Calculated properties

Formula, Case, Theory, Remark, Result
the reaction O2* → 2 O* on Rh(100), -, r2SCAN+rVV10//rev-vdW-DF2, the same calculation in rev-vdW-DF2 missed its lab check; it probably has a faster way to split; the saddle is mainly another motion than the bond's breaking, "activation energy from the adsorbed reactant 0.03 eV; transition-state level on the energy profile, with the gas-phase reactant as zero -1.88 eV"
CH3CH2I(ads) → CH3CHI(ads) + H(ads) on Ir(111) at a Cl precoverage of 7.8 nm⁻², 1.03 nm² cell, optB88-vdW//rev-vdW-DF2, "the same calculation in rev-vdW-DF2 missed its lab check on clean surfaces' barriers; the barrier may be too high, as the path starts above the reactants' lowest state; the layer rearranges into a higher form than its reference, and a lower one may exist; the search may have missed a lower arrangement of the layer", "activation energy from the adsorbed reactant 1.65 eV; reverse barrier height, Eb,rev, from products at infinite separation on the surface 0.88 eV; transition-state level on the energy profile, with the gas-phase reactant as zero 1.11 eV; transition-state destabilisation relative to the clean surface, both energies referenced to the gas (positive = less stable) 1.42 eV"
the reaction Si3H8* → SiH3SiH2* + SiH3* on Si-terminated NbSi2(10-12) precovered with 3.9 N(CH3)2 per nm², 1.53 nm² cell, rev-vdW-DF2, "this method missed its lab check on clean surfaces' barriers; an adsorbed state may be short-lived; it may split as it lands; the surface itself rearranges; the layer rearranges into a higher form than its reference, and a lower one may exist; only an estimate, as no saddle converged", activation energy from the adsorbed reactant 0.66 eV
the reaction MoOI* → MoO* + I* on Si-terminated Mo5Si3(110), -, r2SCAN+rVV10//rev-vdW-DF2, the same calculation in rev-vdW-DF2 missed its lab check, activation energy from the adsorbed reactant 1.74 eV
reaction CH3C(CH2)CH2* → tmm* + H* on Hf/N-terminated HfN(100), tmm: trimethylenemethane, rev-vdW-DF2, this method missed its lab check, activation energy from the adsorbed reactant 1.32 eV
Si3H8* ⟶ SiH3SiH2* + SiH3* on Co/Si-terminated CoSi(100) with a Cp areal density of 1.9 per nm², 1.56 nm² cell, rev-vdW-DF2, this method missed its lab check on clean surfaces' barriers; an adsorbate has partly split; an adsorbed state may be short-lived; it may split as it lands, activation energy from the adsorbed reactant 0.41 eV
dissociation of adsorbed AlHBr into AlBr* and H* on Al-terminated ZrAl3(110) (D0₂₃ structure), -, r2SCAN+rVV10//rev-vdW-DF2, the same calculation in rev-vdW-DF2 missed its lab check, activation energy from the adsorbed reactant 0.31 eV
the reaction TaH3(cyclo[CCHCHCHCH])(Cp)* → TaH3(Cp)* + cyclo[CCHCHCHCH]* on N-terminated ε-TaN(10-11), -, optB88-vdW//rev-vdW-DF2, "the same calculation in rev-vdW-DF2 missed its lab check; an adsorbate's ring lies on the surface, and has nearly left its metal; the saddle has no imaginary mode on a rigid slab; the barrier may be too low, as DFT didn't follow the whole path", activation energy from the adsorbed reactant 1.18 eV
Ti(CH3)Cl3* → TiCl3* + CH3* on C54-TiSi2(111) (Si-terminated) with 17.6 Ti/nm² preadsorbed, 1.36 nm² cell, RPBE//rev-vdW-DF2, the program warned about an electronic state; it may split as it lands, activation energy from the adsorbed reactant 0.70 eV
CF3CCHC(CF3)O* dissociating to CF3CCHC(CF2)O* + F* on Al/Cu-terminated θ-CuAl2(101), -, optB88-vdW//rev-vdW-DF2, the same calculation in rev-vdW-DF2 missed its lab check, activation energy from the adsorbed reactant 0.15 eV
the reaction IrCl(CO)3* → Ir(CO)3* + Cl* on Al/Ir-terminated IrAl(110) precovered with 5.9 CH3 per nm², 1.02 nm² cell, optB88-vdW//rev-vdW-DF2, the same calculation in rev-vdW-DF2 missed its lab check on clean surfaces' barriers; the saddle has no imaginary mode on a rigid slab, "activation energy from the adsorbed reactant 0.32 eV; transition-state level on the energy profile, with the gas-phase reactant as zero -2.17 eV"
decomposition of Si3H8* to SiH3SiH2SiH2* + H* over silicon-terminated CoSi2(111) with preadsorbed chlorine (9.0 atoms/nm²), 1.12 nm² cell, optB88-vdW//rev-vdW-DF2, "the same calculation in rev-vdW-DF2 missed its lab check on clean surfaces' barriers; the surface itself rearranges; the layer rearranges into a higher form than its reference, and a lower one may exist; may include a further rebuilding of the surface; a lower path may have been missed", "activation energy from the adsorbed reactant 2.11 eV; reverse barrier height, Eb,rev, from products at infinite separation on the surface 1.55 eV; transition-state level on the energy profile, with the gas-phase reactant as zero 1.59 eV"